Calculated properties

formula & symmetry & case & theory & remark & result \\
\hline
2H-WSe2 & P63/mmc & interstitial H, net spin 0 μB at charge +1 and 1 μB at charge 0 & DFT (r2SCAN) & from an extrapolated curve; such values missed their lab check & relaxation energy (charge 0, from the geometry of charge +1) 0.05 eV; Huang Rhys factor (charge 0, from the geometry of charge +1) 6.2 \\
antiferrodistortive SrTiO$_{3}$ & - & Co dopant on a Ti site (Co$_{Ti}$), total magnetic moment 2 μB for q = +1 and 1 μB for q = 0 & HISS & the same atoms are lower as another defect; the spin is unsure; depends on the cell's size; may include a distortion of the host itself; such values missed their lab check & relaxation energy (charge +1, from the geometry of charge 0) 0.88 eV; Huang Rhys factor (charge +1, from the geometry of charge 0) 20; effective phonon energy (charge +1, along the +1/0 configuration coordinate) 34 meV; relaxation energy (charge 0, from the geometry of charge +1) 0.97 eV; Huang Rhys factor (charge 0, from the geometry of charge +1) 22; effective phonon energy (charge 0, along the +1/0 configuration coordinate) 35 meV \\
monoclinic HfO$_{2}$ & No. 14 & complex of a W dopant on a Hf site and interstitial H (W$_{Hf}$–H$_{i}$), total magnetic moment 2 μB for q = +1 and 1 μB for q = 0, metastable configuration at q = +1 & DFT (r2SCAN) & the spin is unsure; a lower electronic state was found; such values missed their lab check & relaxation energy (charge +1, from the geometry of charge 0) 2.49 eV \\
4H-SiC & - & complex of an O dopant on a C site and a Sc dopant on a Si site (O$_{C}$–Sc$_{Si}$), C_h–Si_k site pair, total magnetization 1 μ_B (q = 0) and 0 μ_B (q = -1) & HISS & such values missed their lab check & relaxation energy (charge 0, from the geometry of charge -1) 0.73 eV; Huang Rhys factor (charge 0, from the geometry of charge -1) 16; effective phonon energy (charge 0, along the 0/-1 configuration coordinate) 43 meV; relaxation energy (charge -1, from the geometry of charge 0) 0.62 eV; Huang Rhys factor (charge -1, from the geometry of charge 0) 12; effective phonon energy (charge -1, along the 0/-1 configuration coordinate) 49 meV \\
rutile TiO$_{2}$ & No. 136 & Cr dopant on a Ti site (Cr$_{Ti}$), total magnetic moment 1 μB for q = +1 and 2 μB for q = 0 & DFT (r2SCAN) & depends on the cell's size; from an extrapolated curve; such values missed their lab check & relaxation energy (charge +1, from the geometry of charge 0) 0.85 eV; Huang Rhys factor (charge +1, from the geometry of charge 0) 23 \\
BN & F-43m & interstitial B, net spin 1 μB at charge +2 and 0 μB at charge +1 & HISS & one charge is never the lowest (negative U); such values missed their lab check & relaxation energy (charge +2, from the geometry of charge +1) 1.27 eV; relaxation energy (charge +1, from the geometry of charge +2) 3.09 eV \\
wurtzite AlN & - & complex of a Sc dopant on an Al site and an Al vacancy defect (Sc$_{Al}$–v$_{Al}$), total magnetic moment 1 μB for q = -2 and 0 μB for q = -3, metastable configuration at q = -2 & DD-r²SCAN & such values missed their lab check & relaxation energy (charge -2, from the geometry of charge -3) 0.85 eV; Huang Rhys factor (charge -2, from the geometry of charge -3) 16; effective phonon energy (charge -2, along the -2/-3 configuration coordinate) 47 meV; relaxation energy (charge -3, from the geometry of charge -2) 0.90 eV; Huang Rhys factor (charge -3, from the geometry of charge -2) 16; effective phonon energy (charge -3, along the -2/-3 configuration coordinate) 49 meV \\
alpha-Al$_{2}$O$_{3}$ & No. 167 & complex of a Ga dopant on an Al site and interstitial H (Ga$_{Al}$–H$_{i}$), total magnetic moment 1 μB for q = -2 and 0 μB for q = -3, metastable configuration at q = -3 & hybrid DFT (HSE06) & the pair isn't bound at some charges; such values missed their lab check & relaxation energy (charge -2, from the geometry of charge -3) 1.48 eV; Huang Rhys factor (charge -2, from the geometry of charge -3) 22; effective phonon energy (charge -2, along the -2/-3 configuration coordinate) 59 meV; relaxation energy (charge -3, from the geometry of charge -2) 1.30 eV; Huang Rhys factor (charge -3, from the geometry of charge -2) 20; effective phonon energy (charge -3, along the -2/-3 configuration coordinate) 57 meV \\